| Compound | Space group | Theory | Remark | Calculated bandgap energy [eV] |
|---|---|---|---|---|
| GaNi2Co | P4/mmm | HISS | doubtful: the cell isn't fully relaxed | 0.00 |